Ca6MnN5 [P6_3/mcm] (nonmagnetic calculation) was studied in r2SCAN meta-GGA (remark: doubtful: it includes the strain energy of another functional's geometry), where its energy difference ΔE with respect to the ferromagnetically initialised state equals 1293 meV per Mn atom.